| Crystal | Symmetry | Method | Result |
|---|---|---|---|
| sodium praseodymium samarium selenide (Na₃Pr₂SmSe₆) | C2/m | r2SCAN+rVV10 shifted to the HSE06 gap | refractive index in the long-wavelength limit 2.40; ε$_{∞}$ 5.74; optical constant n at 589 nm 2.58; long-wavelength refractive-index anisotropy 0.137; refractive-index anisotropy at 589 nm 0.185; direct absorption onset at α = 1 μm⁻¹ 3.26 eV |
| Sr$_{4}$HgSn$_{2}$ | R-3m, No. 166 | r²SCAN | m$_{n}$* parallel to the (001) plane 0.57 mₑ; electron effective mass along the c axis 0.39 mₑ |
| CsYPuI$_{6}$ | P312, No. 149 | r2SCAN+rVV10 | magnetic moment on the yttrium atom 0.07 μ_B; magnetic moment on the plutonium atom 5.57 μ_B |
| ScPd$_{2}$Au | P4/mmm, No. 123 | r²SCAN | mean Bader basin volume V$_{Bader}$ of Sc 9.9 Å^3; mean Bader basin volume V$_{Bader}$ of Pd 17.5 Å^3; mean Bader basin volume V$_{Bader}$ of Au 19.9 Å^3 |